PBE0-D3(BJ) predicts that the gas-phase reaction HfCl3(OPh) → HfCl3 + OPh (remark: not checked against measurements) has a bond dissociation enthalpy at 298 K of 425.7 kJ/mol and an entropy of reaction at 298 K and 1 bar of 161 J/(mol K).